{"compound": "monoclinic CoCu5Ni6Pt2", "space_group": "No. 8", "method": "EAM (force field)", "remark": "doubtful: the cell and its end members may not have kept one structure", "mixing enthalpy with respect to Cm Cu5Co3Ni6 and Cm Cu5Pt3Ni6 [meV atom⁻¹]": -10.05}